clean TiN(100), Mo(CO)6 adsorbed on a full inhibitor layer of butylphosphonic acid (bound by BuPO3H2 → PC4H10O3* + ½ H2; 5.6 per nm²), surface cell area 1.78 nm², p = 10 Pa
functional: transition-state theory on optB88-vdW//r2SCAN+rVV10
remark: not checked against measurements; with estimated vibrations
log10 of the equilibrium fractional coverage by the intact molecule, ignoring reactions (250 °C): -9.3

hydroxylated monoclinic HfO2(-111) slab with a terminal OH density of 2.3 nm⁻² and a bridging OH density of 2.3 nm⁻², HfCl4 adsorbed on a full inhibitor layer of (dimethylamino)trimethylsilane (bound by SiMe3(NMe2) + H* → SiC3H9* + C2H7N; 3.1 per nm²), less one molecule per cell,, lateral cell area: 1.31 nm²
functional: r2SCAN+rVV10
remark: the reference layer relaxed to a lower form
shortest distance from the molecule's Cl to the surface's Hf: 2.59 Å
shortest distance from the molecule's Hf to the surface's O: 2.07 Å
height of the precursor's Hf above the undisturbed layer's top heavy atom: -1.7 Å
net Bader charge of the adsorbed molecule: -0.13 e

W(110) (clean surface), MoCl5 adsorbed on a full inhibitor layer of acetone (bound by acetone → C3H5O* + ½ H2; 4.7 per nm²), less one molecule per cell,, surface cell area 1.48 nm², p = 10 Pa
functional: transition-state theory on r2SCAN+rVV10
remark: not checked against measurements; the inhibitors move aside, over an unknown barrier; with estimated vibrations
log10 of the equilibrium fractional coverage by the intact molecule, ignoring reactions (400 °C): 0.0

amorphous SiO2 with 4.1 OH per 100 Å² of surface, reaction [C8H17O3P]H* + Hf(NMe2)4 → [C8H17O3P]Hf(NMe2)3* + HNMe2 (Hf(NMe2)4 = tetrakis(dimethylamido)hafnium) at a full inhibitor layer of octylphosphonic acid (bound by OctPO3H2 + OH* → PC8H18O3* + H2O; 4.1 per nm²), less one molecule per cell,, lateral cell area: 1.45 nm²
functional: r2SCAN+rVV10
remark: not checked against measurements; one patch of a glass that a learned potential made; the reference layer relaxed to a lower form; the slab has a lower form
reaction energy (from the separated reactants to the adsorbed products): -1.54 eV

Cu(100) (clean surface), reaction Ru(EtCp)2 → Ru(EtCp)* + EtCp* (Ru(EtCp)2 = bis(ethylcyclopentadienyl)ruthenium), lateral cell area: 1.01 nm²
functional: RPBE//r2SCAN+rVV10
remark: not checked against measurements
reaction energy (from the separated reactants to the adsorbed products, with the surface annealed): 1.21 eV

bare Ru(0001), reaction [C8H17S]* + Ru(tmm)(CO)3 → [C8H17S]Ru(tmm)(CO)2* + CO (Ru(tmm)(CO)3 = tricarbonyl(trimethylenemethane)ruthenium) at a full inhibitor layer of 1-octanethiol (bound by OctSH → C8H17S* + ½ H2; 5.7 per nm²), less one molecule per cell,, 1.57 nm² cell
functional: optB88-vdW//r2SCAN+rVV10
remark: not checked against measurements; from a constrained structure, not a true saddle; the reference layer relaxed to a lower form; the top may be a constrained point on the way into the layer
transition-state energy (relative to the separated reactants): 0.83 eV